formula; space group; functional; remark; result
Y5Pd2Te2; Cmce; DFT (PBEsol); -; formation energy -1.0 eV/atom
Sc7Al8TiF48; R-3; r2SCAN meta-GGA; -; bulk modulus 22 GPa
Hf2Mn3Ir; R-3m; r2SCAN meta-GGA; -; formation energy -0.5 eV/atom
Cu16Mg7FeO32; P1; HSE06 hybrid DFT; the magnetic order is undecided; "largest atomic moment 3.75 μB; magnetisation 0.07 T"